DFT (r2SCAN) run on InNb6Ta [Pm-3], neutral tantalum monovacancy, 32-site supercell finished: electronic DOS in a window of about ±0.4 eV centered on the Fermi energy = 1.035 states/eV per atom
DFT-PBEsol run on InPd9Nb2 [P4/mmm], platinum dopant on a palladium site (site 4 of 4), 1/18 substitution finished: electronic DOS in a window of about ±0.4 eV centered on the Fermi energy = 0.755 states/eV per atom
r2SCAN+D3(BJ)-ATM run on Ti3As [I-4], V substituting for Ti (next to 2 As and 10 Ti), 1 in 24 finished: electronic DOS in a window of about ±0.4 eV centered on the Fermi energy = 0.783 states/eV per atom
hybrid DFT (HSE06) run on SnAg7 [Fm-3m], neutral silver-on-tin antisite defect, 32-site supercell (remark: doubtful) finished: electronic DOS in a window of about ±0.4 eV centered on the Fermi energy = 0.221 states/eV per atom
hybrid DFT (HSE06) run on Ni7As2Te [I4/mmm], zinc dopant on a nickel site (12-fold site), 14.3% Zn doping finished: electronic DOS in a window of about ±0.4 eV centered on the Fermi energy = 0.440 states/eV per atom
hybrid DFT (HSE06) run on Sn2GaIn9 [P4/mmm], neutral gallium-on-indium antisite defect (site 3 of 4), 24-site supercell finished: electronic DOS in a window of about ±0.4 eV centered on the Fermi energy = 0.432 states/eV per atom
SOGGA11 run on PtPd2Ni5Si4 [Pm], As substituting for Si (next to 5 Ni, 2 Pd and 2 Pt), 1 in 8 finished: electronic DOS in a window of about ±0.4 eV centered on the Fermi energy = 0.289 states/eV per atom
BLYP run on Fe3O4 [I4_1/amd] finished: electronic DOS in a window of about ±0.4 eV centered on the Fermi energy = 1.004 states/eV per atom, spin polarization near the Fermi level = -26.13 %, max. atomic spin moment m_s = 3.889 μB [expt.: Fe3O4 (Fd-3m): ordered moment = 3.82 μB (single crystal, for Fe, 298 K, A (tetrahedral) site, 1.2% Ti, room temperature uncertain)]
DFT (r2SCAN) run on Cr2V3 [I4/mmm], iron dopant on a chromium site, 1/10 substitution finished: electronic DOS in a window of about ±0.4 eV centered on the Fermi energy = 1.045 states/eV per atom
DFT (r2SCAN) run on SnPd2Sc2 [P4/mbm], lead dopant on a tin site, 1/6 substitution finished: electronic DOS in a window of about ±0.4 eV centered on the Fermi energy = 0.544 states/eV per atom
DFT (r2SCAN) run on MnNi2Zn [P4/mmm], Fe substituting for Mn, 1 in 8 (remark: doubtful: it relaxed to a cell whose proportions differ from the given one's by over 8%) finished: electronic DOS in a window of about ±0.4 eV centered on the Fermi energy = 0.351 states/eV per atom, spin polarization near the Fermi level = -18.72 %, total magnetic moment per cell = 39.45 μB, max. atomic spin moment m_s = 3.790 μB
vdW-DF2 run on mitrofanovite Pt3Te4 [R-3m], Sc substituting for Pt (next to 3 Pt and 3 Te), 1 in 12 finished: electronic DOS in a window of about ±0.4 eV centered on the Fermi energy = 0.496 states/eV per atom
DFT (r2SCAN) run on SnGe6 [R-3m] finished: electronic DOS in a window of about ±0.4 eV centered on the Fermi energy = 0.041 states/eV per atom
r2SCAN-L run on Si7C5Ge2 [Imm2] finished: electronic DOS in a window of about ±0.4 eV centered on the Fermi energy = 0.122 states/eV per atom
r2SCAN+SOC run on Mo5B3 [Fmmm] finished: electronic DOS in a window of about ±0.4 eV centered on the Fermi energy = 0.492 states/eV per atom
r2SCAN+SOC run on Mg2Rh6C [Fm-3m], Ge substituting for C, 1 in 4 finished: electronic DOS in a window of about ±0.4 eV centered on the Fermi energy = 0.812 states/eV per atom
BEEF-vdW run on La3Ag2NiGaSn2 [Amm2] finished: electronic DOS in a window of about ±0.4 eV centered on the Fermi energy = 0.703 states/eV per atom, ΔE_mix vs. P-62m La3Ag2NiSn3 and P-62m La3Ag2NiGa3 = 0.081 meV/atom
hybrid DFT (HSE06) run on Al2WTa5C4 [P-3m1], neutral carbon-on-aluminum antisite defect, 48-site supercell finished: electronic DOS in a window of about ±0.4 eV centered on the Fermi energy = 0.227 states/eV per atom
hybrid DFT (HSE06) run on La2Co5B4 [Fmmm], Rh substituting for Co (site 2 of 3), 1 in 15 finished: electronic DOS in a window of about ±0.4 eV centered on the Fermi energy = 0.245 states/eV per atom
OFR2 run on Al3Cu2Ni2 [R3m], palladium dopant on a nickel site (site 2 of 2), 25% Pd doping finished: electronic DOS in a window of about ±0.4 eV centered on the Fermi energy = 0.497 states/eV per atom
DFT-PBEsol run on AlZr4N2 [Cmcm], phosphorus dopant on a nitrogen site, 25% P doping finished: electronic DOS in a window of about ±0.4 eV centered on the Fermi energy = 0.421 states/eV per atom
HISS run on Ti4AlCN2 [P63/mmc], P substituting for N, 8.33% P finished: electronic DOS in a window of about ±0.4 eV centered on the Fermi energy = 0.274 states/eV per atom
optB88-vdW run on Cr2NiAg2Se6 [C2/m], neutral selenium monovacancy (site 2 of 2), 33-site supercell finished: electronic DOS in a window of about ±0.4 eV centered on the Fermi energy = 0.379 states/eV per atom, spin polarization near the Fermi level = -2.30 %, total magnetic moment per cell = 0.181 μB, max. atomic spin moment m_s = 2.927 μB
hybrid DFT (HSE06) run on Cu3SrGe2 [P6_3/mmc], silver dopant on a copper site (7-fold site), 1/18 substitution finished: electronic DOS in a window of about ±0.4 eV centered on the Fermi energy = 0.333 states/eV per atom